rev-vdW-DF2//r2SCAN+rVV10 run on otherwise H-covered Si(001)-2×1, reaction SiF4(g) → SiF3* + F* (dissociative adsorption) at the two atoms of one dimer (bare Si and bare Si), 2.36 nm² cell (remark: not checked against measurements) finished: energy change on reactant adsorption (adsorbed minus separated) = -0.24 eV, reaction energy relative to the separated reactants = -1.88 eV
r2SCAN+rVV10 run on single-silanol-terminated (101) surface of α-cristobalite SiO2 with a hydroxyl density of 4.9 nm⁻², etch step (*O)3SiCl + HF(g) → (*O)2SiClF + *OH (HF breaking the Si-O back bond), simulation cell of 1.63 nm² (remark: not checked against measurements) finished: energy change on adsorption of the intact reactant (negative if bound) = -0.66 eV, reaction energy from separated reactants to product = 0.52 eV, product energy relative to the separated reactants at the best site found = -0.46 eV